DFT-r2SCAN gives Rb4K2O (space group I4/mmm) a volume of 61.2 Å³ per atom.
DFT-r2SCAN predicts that CsLaNi4P4 (space group P4/nmm) has a volume of 18.6 Å³ per atom.
DFT-r2SCAN predicts that MgZn2Se3 (space group Cc) has a volume of 23.9 Å³ per atom.
r²SCAN+rVV10 predicts that Cu2Mg2Hg3CdGa2Te10 (space group C2) has a volume of 31.1 Å³ per atom.